tetragonal ordered Cd0.5Zn0.5Te (I-42d), (1 0 2) face by the study of adsorption in HSE06 (starting from r²SCAN+rVV10's structures) => E_ads(O) from HSE06 2.11 eV, E_ads(S) from HSE06 0.80 eV, HSE06 adsorption energy of O relative to that of S 1.30 eV
monoclinic ScSbSe3 (P21/m), (0 0 1) face by the study of adsorption in HSE06 (starting from r²SCAN+rVV10's structures) => E_ads(O) from HSE06 2.17 eV
rock-salt HfN (Fm-3m), (1 0 0) face by the study of adsorption in HSE06 (starting from r²SCAN's structures) => E_ads(O) from HSE06 -1.269 eV
tetragonal ZrVSi (P4/nmm), (1 1 1) face by the study of adsorption in HSE06 (starting from r²SCAN's structures) => E_ads(O) from HSE06 -2.534 eV